Computed values

MgZnO2 in R-3m, Al substituting for Zn, 1 in 7 by DFT (PBE) -> cell parameter a 3.052 angstrom, lattice parameter c 14.84 angstrom, avg. dopant–NN distance (6 neighbors) 2.006 angstrom, atomic volume change ΔΩ/Ω<sub>0</sub> 0.889 %
Na3OCl in Pm-3m, neutral Li interstitial, 40-atom cell, from the pure elements by RPBE+D3 (remark: doubtful: it includes the strain energy of another functional's geometry) -> ΔE<sub>f</sub> 2.09 eV
(11-20) hexagonal ordered Sc<sub>0.5</sub>Al<sub>0.5</sub>N surface in P-6m2, hexagonal, thickness t = 5.2 Å by DFT (PBE) (remark: doubtful: it includes the strain energy of another functional's geometry) -> E<sub>surf</sub> 1.34 J m⁻²
nickeline (nickel arsenide) in P6<sub>3</sub>/mmc, hexagonal, (11-20) slab, thickness t = 7.3 Å by DFT (PBE) -> electron work function 4.91 eV